Computed values

RPBE gives substitutional Pb at the Σ9 (221)[1-10] symmetric tilt grain boundary of fcc Al (80-site bicrystal, 5.6 Å wide at its narrowest, GBs every 14 Å, one Pb atom per 0.48 nm² of GB, strained along the GB normal at 0 K with lateral lattice constants fixed, ε = 0 at the pristine bicrystal length, positive = tensile) a stress along the loading direction at 0% strain of -1.4 GPa, a stress along the loading direction at 3% strain of 1.1 GPa, a stress along the loading direction at 6% strain of 2.9 GPa, a stress along the loading direction at 9% strain of 4.6 GPa, a stress along the loading direction at 12% strain of 5.1 GPa and a stress along the loading direction at 15% strain of 6.1 GPa.
r²SCAN gives Ni in place of Cu at a Σ5 symmetric tilt grain boundary in FCC Cu (boundary plane (210), tilt axis [001]) (30-site bicrystal, 3.6 Å wide at its narrowest, GBs every 12 Å, one Ni atom per 0.14 nm² of GB, strained along the GB normal at 0 K with lateral lattice constants fixed, ε = 0 at the pristine bicrystal length, positive = tensile) (remark: the boundary hardly binds this guest, so it's unlikely to reach this coverage) a stress along the loading direction at 0% strain of 1.3 GPa, a stress along the loading direction at 3% strain of 6.6 GPa, a stress along the loading direction at 6% strain of 10.8 GPa, a stress along the loading direction at 9% strain of 14.0 GPa, a stress along the loading direction at 12% strain of 16.4 GPa and a stress along the loading direction at 15% strain of 18.3 GPa.
RPBE gives the Σ = 9 (221)[1-10] symmetrical tilt boundary in fcc Ir (0 K tensile test along the boundary normal without Poisson contraction, 76-site bicrystal, smallest width 5.4 Å, boundary separation 13 Å, cutoff energy 450 eV, strain referenced to the pristine bicrystal length, tensile positive) a stress along the loading direction at 0% strain of 0.0 GPa, a stress along the loading direction at 3% strain of 13.6 GPa, a stress along the loading direction at 6% strain of 23.7 GPa and a stress along the loading direction at 9% strain of 28.6 GPa.
PBEsol predicts that the Σ3 (111)[1-10] symmetric tilt grain boundary in fcc Au (pulled along its normal at 0 K with the lateral lattice held, 12-site bicrystal 2.9 Å across at its narrowest with boundaries 14 Å apart, 450 eV cutoff, strain counted from the clean bicrystal's length, tension positive) has a stress along the loading direction at 13.5% strain of 12.4 GPa and a stress along the loading direction at 15% strain of 13.2 GPa.